[RPBE] Ga₂AlP₃ in Cmc2₁, Cmc21-ordered, unlike-pair fraction 33% (remark: doubtful: it includes the strain energy of another functional's geometry): energy per atom referenced to the Cmc21-ordered phase with 44% unlike pairs = -0.479 meV atom⁻¹